Calculated properties

Ag2InAlSSe3 (P1) by DFT-HSE06 => optical absorption threshold at 10 per micron 3.187 eV, power reflection coefficient at 589 nm 21.11 %, index of refraction at 589 nm 2.692, k at 589 nm 0.138, index of refraction at 193 nm 2.353, k at 193 nm 1.411
CsAgAu2Se2 (C2/m), C2/m atomic arrangement with 33% mixed pairs by SevenNet-l3i5 (machine-learned potential) => E − E(C2/m order, 67% unlike pairs) 1.239 meV atom⁻¹